Simulation summary

[DFT-r2SCAN] CrF6W (space group R-3, rhombohedral): net magnetic moment = 0.00 μB/atom